At the LC-ωPBE-D3(BJ)/SMD//B3LYP-D4 level, the aqueous cleavage of the Si-B bond of SiH2(OH)-BH3⁻ (a cluster model of boron-doped silicon) by F⁻ with NH4⁺ (direct mechanism with no adduct intermediate, 3 additional explicit waters, preformed etchant complex at 1 mol/L) (remark: this method missed its lab check) shows a Gibbs energy of activation at 25 °C taken as the largest increase from the reactants or any preceding minimum of 126.2 kJ/mol and a log10 of the pseudo-first-order Eyring rate constant per bond in s⁻¹ at 25 °C and 1 mol/L preassociated etchant of -9.3.
According to RPBE on r²SCAN geometries, one impact of a neutral 25 eV He atom on fluorinated m-HfO2(-111) (18.3 F/nm²) (along the normal, straight-in line passing 1.14 Å from F (z = +1.0 Å) and 1.30 Å from Hf (z = −0.5 Å), z from the top, slab at 0 K) (remark: not checked against measurements; the slab is thin for this impact; one trajectory, not a mean) has a post-impact energy change, relaxed slab holding the He plus departed species at rest, referenced to the pristine slab plus free projectile of 1.88 eV.
At the DFT-HSE06 level, Mo on Zr's site in monoclinic ZrO2 (space group P21/c) (charge 0, spin 1, about C1 symmetry, nucleus: O with 3 Zr at 2.17 to 2.27 Å, 1 Mo at 2.20 Å and 1 O at 2.50 Å, 2.2 Å from the atom with the most spin) shows a ¹⁷O A-tensor eigenvalue of smallest magnitude of 0.25 MHz, a ¹⁷O A-tensor eigenvalue of intermediate magnitude of -1.53 MHz, a ¹⁷O HFC principal value A_ii (greatest in magnitude) of 5.31 MHz and a core contribution to the ¹⁷O Fermi contact term of 0.04 MHz.
At the HSE06 on r²SCAN geometries level, a Ga atom (bonded to 4 O; 3.63 Å from the defect) at an O vacancy holding one H (charge +1; as H on metal; the missing O was bonded to 2 Ga; nearest metals Ga at 1.8 Å, Ga at 2.0 Å, Ga at 2.7 Å, In at 3.3 Å and In at 3.6 Å) in amorphous indium gallium oxide with an atomic In:Ga ratio of 1:2 (remark: such values missed their lab check; a learned potential made the glass) shows a ⁷¹Ga QCC (C_Q) of 20.9 MHz.
According to optB88-vdW//rev-vdW-DF2, the splitting of surface-bound HCOOH into surface-bound CHOH and O on the rhodium (111) surface already carrying 1.9 cyclopentadienyl ligands per square nanometer (slab area 1.57 × 10⁻¹⁴ cm² per cell) (remark: the same calculation in rev-vdW-DF2 missed its lab check on clean surfaces' barriers; an adsorbed state may be short-lived) has an energy barrier for the surface reaction from the adsorbed initial state of 0.90 eV.
According to RPBE//r²SCAN+rVV10, the reaction OH(surface) + HCl(g) → Cl(surface) + H2O(g) on GaN(10-10), with one OH on each top Ga and one H on each top N, after replacing 6.1 OH per nm² by Cl (0.99 nm² cell) (remark: not checked against measurements) has an average reaction energy from zero to this coverage of -0.33 eV and a mean differential reaction energy over the coverage step from 4.1 per nm² to this coverage of -0.20 eV.
According to r²SCAN+rVV10, tetragonal (P42/nmc) HfO2 with Gd on 12.5% of the cation sites and compensating vacancies on 3.12% of the O sites (clamped to the polar phase's (111) plane at 0% biaxial strain, in its own lowest orientation, one quasi-random Hf28Gd4O62 cell) (remark: the tetragonal cell is distorted, and is tetragonal only on average) has an average Bader charge per Gd atom of 2.22 e, an average Bader charge per Hf atom of 2.73 e and an average Bader charge per O atom of -1.38 e.
At the binary-encounter-Bethe (BEB) theory on G0W0 levels//ωB97X-D3(BJ) level, gaseous 1,3,5-C6H3F3 (name: 1,3,5-trifluorobenzene) (remark: not checked against measurements) shows an ionization rate constant K_iz for Maxwellian electrons at T_e = 2 eV of 2.5e-16 m³/s, an ionization rate constant K_iz for Maxwellian electrons at T_e = 3 eV of 2.1e-15 m³/s, an ionization rate constant K_iz for Maxwellian electrons at T_e = 5 eV of 1.4e-14 m³/s and an ionization rate constant K_iz for Maxwellian electrons at T_e = 10 eV of 8.2e-14 m³/s.